Calculated properties

With HSE06-D3(BJ)//r2SCAN+rVV10, we obtain for the reaction O-H* + HfCl4 → O-HfCl3* + HCl (first ligand exchange) on a-Ta2O5 slab with a surface OH concentration of 4.7 per nm² (1.27 nm² cell) (remark: not checked against measurements; one patch of a glass that a learned potential made) an E_ads before reaction (negative = bound) of -2.30 eV, a ΔE from infinitely separated reactants to infinitely separated products for the best of the sites tested of -1.72 eV and a pre-desorption reaction energy E_rxn (vs. separated reactants) of -2.04 eV.
Calculations on the reaction [C3H8N]* + HfCp(NMe2)3 → NMe2* + [C3H8N]Hf(C5H5)(NMe2)2* (HfCp(NMe2)3 = (cyclopentadienyl)tris(dimethylamido)hafnium) at a full inhibitor layer of trimethylamine (bound by NMe3 → C3H8N* + ½ H2; 3.2 per nm²) on clean Ru(0001) surface (1.57 nm² cell) with optB88-vdW//r2SCAN+rVV10 (remark: not checked against measurements; an unconfirmed saddle) yield an E_TS relative to the separated reactants of 1.42 eV and an activation barrier from the adsorbed state of 2.41 eV.
Calculations on a surface Hf atom (bonded to 6 O and H, and to Si of the adsorbate; 0.8 Å below the adsorbate-free surface's top heavy atom) beside reacted Si2H6 (split into SiH3 (on O) and SiH3 (on Hf)) on clean (-111)-oriented monoclinic HfO2 surface (coverage 0.76 per nm²) with r2SCAN+rVV10 (remark: other products may be lower) yield a shortest Hf-O bond distance of 1.97 Å, a longest Hf–O bond length of 2.29 Å, a bonded Hf–H distance of 2.21 Å and a substrate–adsorbate bond distance d(Hf–Si) of 3.14 Å.
With optB88-vdW//rev-vdW-DF2, we obtain for the reaction Mo(N(CH3)2)* → Mo(CH3NCH2)* + H* on Si-terminated Mo3Si(110) (remark: this method puts whole depositions too far uphill) a reaction energy for separately adsorbed reactants and products of 0.46 eV.
Calculations on the Bi_{Hf} defect in hafnon (hafnium(IV) silicate) with r²SCAN yield a net atomic charge of Bi from Bader analysis, defect charge state +1 of 2.77 e and a net atomic charge of Bi from Bader analysis, defect charge state -1 of 2.15 e.
Calculations on an O atom (bonded to 1 In, 1 Ga and 1 Zn; 3.79 Å from the defect) at an O vacancy (charge 0; the missing O was bonded to 2 In and 1 Ga; nearest metals Ga at 1.7 Å, In at 1.9 Å, In at 2.7 Å, In at 3.5 Å and In at 3.6 Å) in amorphous-phase InGaZnO4 with HSE06 on r2SCAN geometries (remark: such values missed their lab check; a learned potential made the glass) yield an oxygen-17 quadrupolar coupling C_Q of 5.09 MHz.
With r²SCAN, we obtain for Rh on Hf's site in HfZrO4 (Pc) (polar orthorhombic phase, Hf and Zr in alternate (001) planes, charge -3) (remark: such values missed their lab check, which had only other elements) an initial-state Zr 3d core-level binding energy shift relative to the pristine crystal for an atom 4.4 Å from the defect center of -0.69 eV.
With HSE06-D3(BJ)//r2SCAN+rVV10, we obtain for the reaction Cl* + H* → HCl(g) (recombinative desorption) at neighbouring atoms of two dimers in one row (Ge-Cl and Ge-H) on Ge(001)-(2×1), bare except at the reaction site (2.56 nm² cell) (remark: not checked against measurements) a reaction energy with products at infinite separation of 1.71 eV, a reaction energy to the adsorbed products, before desorption of 1.32 eV and a ΔE_des of the gaseous product of 0.39 eV.
With ωB97M-V//ωB97X-D3(BJ), we obtain for the V(OH)3 + O channel of gas-phase VO(OH)3 dissociation (remark: not checked against measurements; unsure, as CCSD(T) disagrees) a bond strength (BDE, 0 K) of 5.68 eV.
Calculations on interstitial O2 in amorphous In-Zn-O (In:Zn = 1:5) (Fermi level at the conduction band minimum, against O2 gas) with r²SCAN (remark: a learned potential made the glass; not checked against measurements, and a related check on crystals missed; without dispersion; the sites that gave a value needn't be typical) yield a formation energy SD over void-adjacent sites (net charge 0) of 0.33 eV.
With HSE06-D3(BJ)//r2SCAN+rVV10, we obtain for the reaction Al(C2H5)* + F* + C2H6(g) → Al(C2H5)2* + HF(g) at a top Al atom (originally bonded to 3 O and 3 F) on fluorinated alpha-Al2O3(0001), 15.3 F/nm² (1.37 nm² cell) (remark: not checked against measurements) a ligand uptake energy (negative = exothermic) of 3.34 eV.
Calculations on the reaction CCHCHCC* → CHCHCC* + C* on Mo(111) with r2SCAN+rVV10//rev-vdW-DF2 (remark: the same calculation in rev-vdW-DF2 missed its lab check; a much lower path may exist) yield a forward activation barrier from the adsorbed reactant of 1.22 eV.
Calculations on the Cu_{i} defect in diamond cubic elemental silicon (#227) (in its lowest form at each charge) with HSE06 yield a formation energy relative to the unstrained crystal at -1.5% hydrostatic volume strain, defect charge 0 of 45 meV, a formation energy relative to the unstrained crystal at +1.5% hydrostatic volume strain, defect charge 0 of -44 meV, an E_form(ε_biax = -2%) − E_form(ε_biax = 0), (001) plane, q = 0 of 32 meV, a change in defect formation energy at -1% strain under uniaxial stress along [110], charge state 0 of 10 meV and a change in defect formation energy at +1% strain under uniaxial stress along [110], charge state 0 of -29 meV.
With transition-state theory on HSE06-D3(BJ)//r2SCAN+rVV10, we obtain for the reaction Ru(C6H6)(chd) → Ru(C6H6)* + chd (with further changes of bonds; Ru(C6H6)(chd) = (benzene)(1,3-cyclohexadiene)ruthenium) on amorphous SiO2 surface bearing 4.1 OH groups per nm² (1.45 nm² cell, gas at 10 Pa) (remark: r2SCAN+rVV10 missed its lab check on sticking probabilities; a lower path may exist; an upper limit; one patch of a glass that a learned potential made; other bonds change too; the adsorbed product is no minimum; the products lie above the transition state; the slab has a lower form) a log10 of the site-normalised net rate (s⁻¹) at 150 °C, parallel reactions not considered of -9.1, a log10 of the site-normalised net rate (s⁻¹) at 250 °C, parallel reactions not considered of -7.5, a log10 of the site-normalised net rate (s⁻¹) at 350 °C, parallel reactions not considered of -6.5 and a log10 of the site-normalised net rate (s⁻¹) at 450 °C, parallel reactions not considered of -5.7.
With r²SCAN, we obtain for a Ga atom (bonded to 5 O; to 6 O without the defect; 3.66 Å from the defect) at an O vacancy holding one H (charge +1; as H on metal; the missing O was bonded to 1 In and 2 Ga; nearest metals Ga at 2.1 Å, Ga at 2.4 Å, In at 2.7 Å, Zn at 3.2 Å and Zn at 3.2 Å) in a-InGaZnO (In:Ga:Zn = 2:1:2) (remark: not checked against measurements; a learned potential made the glass; without the cell's charged background, about 0.2 eV higher per unit of positive charge; with the core hole its sign may differ) an initial-state Ga 1s core-level shift (CLS) from the mean Ga binding energy in the defect-free film of 0.10 eV and a Ga 1s binding energy shift in the initial-state approximation, relative to the same atom without the defect of 0.17 eV.
Calculations on the Cu_{Al} defect in nickel monoaluminide (#221) (rich limits set by the pure elements or spontaneous vacancies, ignoring other compounds) with PBEsol on r2SCAN geometries (remark: not checked against measurements) yield a solution energy of Cu under Ni-rich conditions, relative to bulk Cu of -0.19 eV and a solution energy of Cu under Al-rich conditions, relative to bulk Cu of 0.93 eV.
With r2SCAN+rVV10, we obtain for polar orthorhombic HfO2 doped with 25% Zr (cation-site basis), dopant-ordered by filling adjacent cation planes perpendicular to the Pca2_1 c axis in turn (stress-free, Hf24Zr8O64 cell) a volume per cation of 33.30 Å^3 and a mean polar displacement of the anions from their fluorite sites of 0.286 Å.
Calculations on the Si_{In}–V_{Ga} center in CuAu-I ordered GaInAs2 (an ordered alloy, in its lowest form at each charge) with HSEsol (remark: not checked against measurements) yield a lowest principal value of the elastic dipole tensor for q = -1, E_F = E_VBM (positive = expansive) of -17.9 eV, a median eigenvalue of P_ij for q = -1 and E_F = E_v (positive = lattice expansion) of -12.4 eV and a P_1 in the -1 charge state for E_F = E_v (elastic dipole principal values ordered P_1 ≥ P_2 ≥ P_3, positive for dilatation of the crystal) of -9.4 eV.
Calculations on a surface Rh atom (bonded to 9 Rh, and to Cl and Al of the adsorbate; 0.1 Å above the adsorbate-free surface's top heavy atom) beside intact adsorbed AlMeCl2 on clean Rh(111) surface (coverage 1.01 per nm²) with r2SCAN ΔSCF on r2SCAN+rVV10 geometries (remark: its lab check passed, but had no case like this) yield a Rh 3d5/2 BE (vs. E_F, one-point calibration to experiment) of 306.99 eV, a Rh 3d5/2 chemical shift referenced to the substrate's own Rh 3d5/2 line of -0.23 eV, an initial-state Rh 3d5/2 chemical shift referenced to the substrate signal of -0.32 eV and a final-state relaxation term in BE(Rh 3d5/2) − BE(substrate Rh 3d5/2) of 0.09 eV.
With PBEsol on rescaled r2SCAN geometries, we obtain for the Ru_Cu-N_i pair in copper (#225) (108-site supercell) (remark: not checked against measurements; only an order of magnitude, with no vibrational entropy) an equilibrium log₁₀[c_pair/(c_1 c_2)] in dilute solution at 100 °C (c_1 and c_2 for unpaired atoms, all concentrations per host atom) of 9.4 and an equilibrium log₁₀[c_pair/(c_1 c_2)] in dilute solution at 400 °C (c_1 and c_2 for unpaired atoms, all concentrations per host atom) of 5.6.
Calculations on the reaction Hf* + 4 F* + Zn(C2H5)2(g) → HfF3(C2H5)(g) + ZnF(C2H5)(g) at the added Hf atom (originally bonded to 6 F) on HfF4(100) with a single extra HfF4 formula unit (1.52 nm² cell) with rev-vdW-DF2//r2SCAN+rVV10 (remark: r2SCAN+rVV10 missed its lab check on which materials etch) yield an overall reaction energy, normalized per atom removed of 2.39 eV.
With PBE0-D3(BJ)//ωB97X-D3(BJ), we obtain for neutral loss of NH2 on electron ionization of gaseous GaCl2(NH2) (products: GaCl2⁺ + NH2 + 2 e⁻) (remark: not checked against measurements) a thermodynamic energy threshold E_thr at 0 K of 11.72 eV.
With detailed balance with unit sticking on r2SCAN+rVV10//rev-vdW-DF2, we obtain for Al(CH3CH(CH2)CH3)F2 adsorbed on Al/Rh-terminated RhAl(110) (remark: the same calculation in rev-vdW-DF2 missed its lab check on binding energies) a common logarithm of the desorption rate coefficient k_des in s⁻¹ at 200 °C of -5.3, a common logarithm of the desorption rate coefficient k_des in s⁻¹ at 300 °C of -1.2 and a common logarithm of the desorption rate coefficient k_des in s⁻¹ at 400 °C of 1.7.
With HSE06, we obtain for the Si_{Ga}–V_{Ga} center in wurtzite gallium mononitride (charge 0, spin 1, about C1 symmetry, nucleus: Ga with 4 N at 1.93 to 1.95 Å, 3.89 Å from the atom with the most spin) (remark: the ground state is unsure; the isotropic part lacks core polarization) a smallest-magnitude principal value of the ⁶⁹Ga hyperfine tensor of -44.8 MHz, a ⁶⁹Ga principal hyperfine coupling constant (second largest in magnitude) of -49.3 MHz and a ⁶⁹Ga principal hyperfine coupling constant (largest in magnitude) of -50.8 MHz.